Within r²SCAN, trigonal Rb2CuNiCl6 (space group P-3m1) (+1% biaxial strain in the (0001) plane) is found to have a largest single-site spin moment (m_max) of 1.579 μB, a strain energy E_s of 0.516 meV/atom and a ⟨σ_∥⟩ (tension positive) of 0.435 GPa.

Within HSE06+D3(BJ), monoclinic HfTiVSe6 (space group Cm) (-3% uniaxial strain along [010]) is found to have a largest single-site spin moment (m_max) of 1.723 μB.

Within PBEsol, monoclinic CsFeI2Br (space group C2/m) (spins parallel) is found to have a largest single-site spin moment (m_max) of 3.192 μB.

Within M08-SO, trigonal RbFeO6I (space group P312) (at 5 GPa) is found to have a largest single-site spin moment (m_max) of 2.277 μB and a median energy of optical transitions of 13.44 eV.

Ba2RuBiO6 (space group Fm-3m) was studied in r²SCAN+rVV10 (remark: not the ground state), where its largest single-site spin moment (m_max) equals 2.101 μB.

Within MGGAC, VCoSb (space group F-43m) (spins up-up-down-down) is found to have a largest single-site spin moment (m_max) of 1.590 μB.

Within HSE06, NiTa2Cl12 (space group P-1) is found to have a largest single-site spin moment (m_max) of 1.700 μB.

PbFCl-type NdSF was studied in LDA (VWN), where its largest single-site spin moment (m_max) equals 3.066 μB.

Within HSE06, hexagonal Cd2WVN4 (space group P-6m2) is found to have a largest single-site spin moment (m_max) of 1.154 μB.

cubic Ba2UMnS6 (space group Fm-3m) (+1.5% uniaxial strain along [110]) was studied in PBEsol, where its largest single-site spin moment (m_max) equals 3.648 μB, its strain energy E_s equals 1.184 meV/atom and its σ (uniaxial, tension positive) equals 1.064 GPa.

cubic NaPrRuH6 (space group F-43m) was studied in HSEsol, where its largest single-site spin moment (m_max) equals 1.906 μB.

Within PBEsol, hexagonal MnNiGe (space group P63/mmc) (spins 90° spiral) is found to have a largest single-site spin moment (m_max) of 2.674 μB and an average DOS within approximately ±0.4 eV of the Fermi level of 0.733 states/eV per atom.

Within HSE06, H4MnO2F2 (space group C2/m) is found to have a largest single-site spin moment (m_max) of 4.256 μB and a median energy of optical transitions of 16.46 eV.

Within r²SCAN, NiZrO3 (space group R-3) is found to have a largest single-site spin moment (m_max) of 1.687 μB.

trigonal IrPt4Ag3 (space group P3m1) was studied in r²SCAN (remark: doubtful), where its largest single-site spin moment (m_max) equals 0.619 μB.

KCdCrBr6 (space group P312) (+0.5% biaxial strain in the (0001) plane) was studied in PBEsol, where its largest single-site spin moment (m_max) equals 2.878 μB, its strain energy E_s equals 0.174 meV/atom and its ⟨σ_∥⟩ (tension positive) equals 0.185 GPa.